DFT results

PBEsol predicts that the band of the Si-O stretch of OH bonded to Si (mixed with the bend of OH bonded to Si; motion of the slab's own bonds; 3 modes per cell) at the reacting site before the step Hf-O-H* + HfCl4 → Hf-O-HfCl3* + HCl (earlier: HfCl4 binds at O-H and loses Cl as HCl, then H2O replaces the grafted group's Cl with OH, releasing HCl (three times)) on α-cristobalite SiO2(101) with 4.9 single silanols per nm² (1.6 nm² cell) (remark: not checked against measurements; rough, from few k-points) has an absolute IR intensity A per cell (E ∥ surface, both directions summed) of 310 km/mol.

PBEsol predicts that the band of the Ge-H stretch of GeH bonded to three Si (one mode per cell) at the reacting site before the step Cl* + H* → HCl(g) (at neighbouring atoms of two dimers in one row (Si-Cl and Ge-H)) on (001)-oriented silicon (2×1 surface, bare apart from the active site) (lateral cell size 2.4 nm²) (remark: not checked against measurements) has an out-of-plane IR intensity per cell of 13 km/mol.

PBEsol gives the band of the antisymmetric Mo-O stretch of O bonded to Mo (mixed with the bend of OH bonded to Ge; one mode per cell) at the reacting site after the step O-H* + MoO2Cl2 → O-MoO2Cl* + HCl on Ge(100)-(2×1):H,OH (one of each per dimer, OH at the same end of every dimer in a row) (lateral cell size 1.3 nm²) (remark: not checked against measurements; the product may have lower forms) an out-of-plane IR intensity per cell of 100 km/mol.

rev-vdW-DF2 gives the band of the scissor of NH2 bonded to Si (6 modes per cell) on NH$_2$/NH-terminated β-Si$_3$N$_4$(10$\bar{1}$0) (4.5 NH$_2$ nm⁻², 4.5 NH nm⁻²) (lateral cell size 1.3 nm²) (remark: not checked against measurements) an out-of-plane IR intensity per cell of 110 km/mol.

PBEsol predicts that the band of the rock of NH2 bonded to two Hf (4 modes per cell) on aminated monoclinic HfO2(001), with 3.8 bridging NH2 and 3.8 bridging OH per nm² (lateral cell size 1.1 nm²) (remark: not checked against measurements) has an out-of-plane IR intensity per cell of 1.4 km/mol.